DFT results

(110)-oriented anatase-type ZrO₂ surface, film thickness 4.2 Å by DFT-PBE → electron affinity χ 2.33 eV; vs measured: ZrO2 (phase not stated): electron affinity 2.5 eV
(010)-oriented Cd₃S₂Se surface (space group Imm2), film thickness 18.8 Å by HSE06@PBE → calculated energy gap 1.92 eV